DFT results

loss of one H atom from adsorbed CH3CHNHCH3 to the Ru(0001) surface, leaving CH3CNHCH3* and H* | r²SCAN+rVV10//rev-vdW-DF2 (remark: the same calculation in rev-vdW-DF2 missed its lab check) | forward barrier E_a,fwd, referenced to the adsorbed reactant: 0.31 eV
loss of one H atom from adsorbed CH3NH2 to the Mo(321) surface, leaving CH3NH* and H* | RPBE//rev-vdW-DF2 | forward barrier E_a,fwd, referenced to the adsorbed reactant: 0.74 eV | apparent activation barrier, referenced to the gas-phase reactant: -0.04 eV